| compound | case | theory | remark | result |
|---|---|---|---|---|
| bare (111) face of copper | reaction [C5H7O2]* + HfCp2Cl2 → Cl* + [C5H7O2]Hf(C5H5)2Cl* (HfCp2Cl2 = dichlorobis(cyclopentadienyl)hafnium) at a full inhibitor layer of acetylacetone (enol) (bound by Hacac → C5H7O2* + ½ H2; 2.7 per nm²), 1.48 nm² cell | r2SCAN+rVV10 | not checked against measurements; a product has no bond to the surface, and might desorb | reaction energy (from the separated reactants to the adsorbed products) -1.41 eV |
| amorphous Si₃N₄ surface with 4.3 NH₂ nm⁻² and 4.3 NH nm⁻² | reaction OctPO3H2 → C8H18O3P* + H* (by O-H scission, opening one of the surface's Si-N bonds; OctPO3H2 = octylphosphonic acid), 2.33 nm² cell | HSE06-D3(BJ)//r2SCAN+rVV10 | not checked against measurements; its edge-sharing tetrahedra may be unusually reactive; one patch of a glass that a learned potential made; the slab has a lower form | reaction energy (from the separated reactants to the adsorbed products) -2.12 eV |
| otherwise H-covered Si(001)-(2×1) with SB steps (rebonded) | reaction SiHCl(g) → SiHCl* (addition to dangling bonds; the Si atom bridges the two sites) at the two atoms of the upper terrace's last dimer (bare Si and bare Si), 4.73 nm² cell | HSE06-D3(BJ)//r2SCAN+rVV10 with a CCSD(T) cluster correction | not checked against measurements | reaction energy (from the separated reactants to the product) -3.04 eV |
| the reaction Al(N(CH3)2)3* + TiCl4* → Al(N(CH3)2)3Cl* + TiCl3* on Al-terminated Al3Ti(110) | - | RPBE//rev-vdW-DF2 | this method puts whole depositions too far uphill | reaction energy (each species adsorbed separately) 0.60 eV |
| hydroxylated rutile SnO2(110), with 4.7 terminal OH and 4.7 bridging OH per nm² | reaction O-H* + SiMe3(NMe2) → O-SiMe3* + HNMe2 (SiMe3(NMe2) = (dimethylamino)trimethylsilane), 1.29 nm² cell | HSE06-D3(BJ)//r2SCAN+rVV10 | not checked against measurements; sensitive to the slab's thickness | reaction energy (from the separated reactants to the adsorbed products) -0.93 eV; reaction energy (from the separated reactants to the separated products) -0.39 eV; reaction energy (from the separated reactants to the separated products, with the surface annealed) -0.89 eV; desorption energy of the gaseous product 0.53 eV |
| the reaction AlH(CH3)* → Al(CH3)* + H* on Al/Co-terminated CoAl(110) | - | optB88-vdW//rev-vdW-DF2 | this method puts whole depositions too far uphill | reaction energy (each species adsorbed separately) -0.10 eV |
| amorphous Al₂O₃ surface with an OH density of 7.2 nm⁻² | reaction O-[C4H12NSi]* + AlMe2(OiPr) → O-AlMe(OiPr)* + [C4H12NSi]Me (AlMe2(OiPr) = isopropoxodimethylaluminium) at a full inhibitor layer of bis(dimethylamino)dimethylsilane (bound by SiMe2(NMe2)2 + H* → SiC4H12N* + C2H7N; 1.8 per nm²), less one molecule per cell,, 1.11 nm² cell | HSE06-D3(BJ)//r2SCAN+rVV10 | not checked against measurements; one patch of a glass that a learned potential made; other bonds change too; the slab has a lower form | reaction energy (from the separated reactants to the adsorbed products) -2.05 eV; reaction energy (from the separated reactants to the separated products) -1.03 eV |
| the reaction H2* → 2 H* on Ru(0001) precovered with 13.8 H per nm² | 1.02 nm² cell | rev-vdW-DF2 | not checked against measurements | reaction energy (each species adsorbed separately) -0.77 eV |
| reaction CH₃C(CH₃)N* + O* → CH₃C(CH₂)N* + OH* on the Mo(111) surface | - | r2SCAN+rVV10//rev-vdW-DF2 | not checked against measurements | reaction energy (each species adsorbed separately) 0.01 eV |
| BN* → B* + N* on Si-terminated CoSi₂(111) | - | RPBE//rev-vdW-DF2 | not checked against measurements; the surface itself rearranges | reaction energy (each species adsorbed separately) 1.50 eV |
| reaction Ti(N(CH3)2)2(NH2)Cl2* → Ti(N(CH3)2)2(NH2)Cl* + Cl* on N/Ti-terminated TiN(100) | - | rev-vdW-DF2 | this method puts whole depositions too far uphill | reaction energy (each species adsorbed separately) -0.11 eV |
| NiAl(110) with 4.3 Br per nm² on its terrace | etch step *AlBr + *Br → AlBr2(g) (the Al is an adatom, and takes Br from the terrace), 0.92 nm² cell | rev-vdW-DF2//r2SCAN+rVV10 | not checked against measurements | reaction energy (to the adsorbed products, before desorption) -0.27 eV; reaction energy (to the adsorbed product in its lowest form found) -0.32 eV |
| Al(CH₃)₂F(ads) → Al(CH₃)₂(ads) + F(ads) on the Rh(111) surface | - | r2SCAN+rVV10//rev-vdW-DF2 | this method puts whole depositions too far uphill; the slab's lower magnetic state isn't used | reaction energy (each species adsorbed separately) 1.42 eV |
| amorphous SiO2 | reaction Si-O + H2S → Si-SH + H-O of one molecule with one Si-O bond, lowest found in a search over such bonds | PBE0-D3(BJ) on r2SCAN+rVV10 geometries | the same calculation in r2SCAN+rVV10 missed its lab check on reaction energies; a learned potential made the glass | reaction energy (from the free gas and the empty glass, negative if favourable) -0.14 eV |
| GaN(0001), with OH on three in four of the top Ga atoms and H2O on the rest | reaction OH* + BuSH → SBu* + H2O (BuSH = butanethiol), 1.05 nm² cell | optB88-vdW//r2SCAN+rVV10 | not checked against measurements; other bonds change too; the polar slab has an unscreened field; the slab has a lower form | reaction energy (from the separated reactants to the adsorbed products) -0.67 eV; reaction energy (from the separated reactants to the separated products) -0.14 eV; desorption energy of the gaseous product 0.53 eV |
| the reaction C2H5* + O* → CH3CH* + OH* on Ni(111) | - | RPBE//rev-vdW-DF2 | not checked against measurements | reaction energy (each species adsorbed separately) -0.01 eV |
| Ta(CH₃)₂Cl₂* dissociation to Ta(CH₃)Cl₂* + CH₃* on Al₃Ta(110)-Al | - | optB88-vdW//rev-vdW-DF2 | this method puts whole depositions too far uphill | reaction energy (each species adsorbed separately) 0.10 eV |
| bare (0001) face of cobalt | reaction MoOCl4 → MoOCl3* + Cl*, 0.84 nm² cell | r2SCAN+rVV10 | not checked against measurements | reaction energy (from the separated reactants to the adsorbed products, with the surface annealed) -4.83 eV |
| the reaction Ir(MeCp)(chd)* + O* → Ir(cyclo[CH2CHCHCHCHCH])(MeCp)* + OH* on Ir(111) | chd: 1,3-cyclohexadiene | rev-vdW-DF2 | this method puts whole depositions too far uphill | reaction energy (each species adsorbed separately) -2.57 eV |
| elementary step Mo(NH₂)(HI)* → Mo(NH₂)* + HI* on the Mo/N termination of β-Mo₂N(001) | - | RPBE//rev-vdW-DF2 | this method puts whole depositions too far uphill | reaction energy (each species adsorbed separately) 0.45 eV |
| *SiF₄ → *SiF₃ + *F on Mo₃Si(110) (Si-terminated) | - | r2SCAN+rVV10//rev-vdW-DF2 | not checked against measurements | reaction energy (each species adsorbed separately) -0.26 eV |
| CO₂* dissociation to CO* + O* on the IrAl(110) surface exposing both Al and Ir | - | RPBE//rev-vdW-DF2 | not checked against measurements | reaction energy (each species adsorbed separately) -1.40 eV |
| hydroxylated monoclinic HfO₂(-111) with 2.3 terminal and 2.3 bridging OH/nm² | reaction O-H* + SiH2(NEt2)2 → O-SiH2(NEt2)* + HNEt2 (first ligand exchange), 1.31 nm² cell | RPBE//r2SCAN+rVV10 | not checked against measurements; the by-product is still bonded; the reference surface relaxed to a lower form | reaction energy (from the separated reactants to the adsorbed products, before desorption) 0.99 eV; desorption energy of the gaseous product -0.57 eV |
| CCCCC* → CCC* + C2* step on the Ni-terminated (100) facet of δ-Ni₂Si, indexed with b < a < c | - | rev-vdW-DF2 | not checked against measurements | reaction energy (each species adsorbed separately) 0.33 eV |
| formation of SiIN(C(CH₃)(NCH(CH₃)₂))(CH(CH₃)₂)* and I* from SiI₂N(C(CH₃)(NCH(CH₃)₂))(CH(CH₃)₂)* on the NiSi(111) surface terminated by Ni and Si atoms | - | optB88-vdW//rev-vdW-DF2 | not checked against measurements; the surface itself rearranges | reaction energy (each species adsorbed separately) -0.57 eV |
| dissociation of adsorbed CH₃C(CH₂)OH into adsorbed CH₃C(CH)OH and adsorbed H on the Ru/Si-terminated (110) surface of CsCl-type RuSi | - | rev-vdW-DF2 | not checked against measurements | reaction energy (each species adsorbed separately) 0.36 eV |
| CH₃CCH₃(ads) → CH₃CCH₂(ads) + H(ads) on Si-terminated tetragonal WSi₂(112) | - | rev-vdW-DF2 | not checked against measurements | reaction energy (each species adsorbed separately) -0.28 eV |
| elementary step cyclo[CH₂CH₂CH₂CHCH]* → cyclo[CH₂CH₂CHCHCH]* + H* on the W(110) surface | - | optB88-vdW//rev-vdW-DF2 | not checked against measurements | reaction energy (each species adsorbed separately) -0.21 eV |
| AlN(0001), with NH2 on three in four of the top Al atoms and NH3 on the rest | reaction N-H* + HfCpCl3 → N-Hf(C5H5)Cl2* + HCl (HfCpCl3 = trichloro(cyclopentadienyl)hafnium), 1.00 nm² cell | rev-vdW-DF2//r2SCAN+rVV10 | not checked against measurements; the polar slab has an unscreened field | reaction energy (from the separated reactants to the separated products) 0.30 eV |
| SiCl₂CH₃(a) → CH₃(a) + SiCl₂(a) at the Si-terminated MoSi₂(112) surface, tetragonal polymorph | - | RPBE//rev-vdW-DF2 | not checked against measurements | reaction energy (each species adsorbed separately) 0.06 eV |
| amorphous TiO2 with 4.1 OH per nm² | reaction O-[C4H12NSi]* + Ru(EtCp)2 → O-Ru(EtCp)* + [C4H12NSi]EtCp* (Ru(EtCp)2 = bis(ethylcyclopentadienyl)ruthenium) at a full inhibitor layer of bis(dimethylamino)dimethylsilane (bound by SiMe2(NMe2)2 + H* → SiC4H12N* + C2H7N; 2.0 per nm²), less one molecule per cell,, 1.46 nm² cell | HSE06-D3(BJ)//r2SCAN+rVV10 | not checked against measurements; one patch of a glass that a learned potential made | reaction energy (from the separated reactants to the adsorbed products) 1.99 eV |
| otherwise Cl-covered Si(001)-(2×1) with SB steps (rebonded) | reaction Cl* + H* → HCl(g) (recombinative desorption) at two neighbouring rebonded atoms at a step's foot (Si-Cl and Ge-H), 4.73 nm² cell | r2SCAN+rVV10 | not checked against measurements | reaction energy (to the separated products) 2.82 eV; reaction energy (to the adsorbed products, before desorption) 2.36 eV; desorption energy of the gaseous product 0.47 eV |